| Compound | Symmetry | System | Functional | Remark | Result |
|---|---|---|---|---|---|
| TlCuZrSe3 | Cmcm | neutral Zr-on-Tl antisite, 36-atom cell, from the pure elements | PBEsol | - | formation energy -0.2 eV |
| Mn2Co2SiGe(11-20) surface | #187 | 4.0 Å film | HSE06 | doubtful: the k-mesh, or the interpolation on it, may be too coarse | work function 4.5 eV |
| RhNiZn2 | #123 | neutral Zn antisite on the Rh site (Zn_Rh), 32-atom cell, from the pure elements | HSE06 | doubtful: it includes the strain energy of another functional's geometry | formation energy 1.1 eV |
| Co2PdNi | #187 | - | rMS-RPBEl | - | magnetic moment 1.2 μB per atom |
| V2MoFe | #123 | neutral vanadium antisite on the Fe site, 32-atom cell, from the pure elements | r2SCAN | - | formation energy -0.4 eV |
| SiGe | #36 | Bi incorporated on the Ge sublattice (Bi_Ge) (next to 3 Ge and 1 Si), 1 in 18 | PBEsol | - | substitution energy 1.1 eV |
| AuBi2Sb(11-20) surface | #166 | 10.7 Å film | optB86b-vdW | doubtful | density of states within about 0.2 eV of the Fermi level 0.434 states/eV per atom |
| InAl2As3 | #156 | - | RS-DDH | - | theoretical widest gap near the Fermi level 1.436 eV; theoretical gap between filled and empty levels 1.436 eV |